Within HISS, B_Si in the vicinity of the SiO₂/Si₃N₄ heterointerface (a-SiO₂ side, 0.8 Å from interface 2, local coordination 1 N + 3 O) (remark: one site in one model; one charge is only metastable; the same calculation in HSE06 missed its lab check) is found to have a (+1/0) charge transition level above the VBM of amorphous Si₃N₄ of -0.25 eV.